compound & system & functional & remark & result \\
\hline
luzonite-type Ga3AlAs4 & zinc at the aluminum position, chemically ordered alloy & DD-RSH-CAM + a hydrogenic model with r2SCAN's band mass & this method missed its lab check & E(0/-) - E_VBM 0.04 eV; E_CBM - E(0/-) 1.84 eV \\
gaseous GaMeCl⁻ & anion of: chloro(methyl)gallium & ωB97M-V//ωB97X-D3(BJ) & - & multiplicity of the electronic ground state 1 \\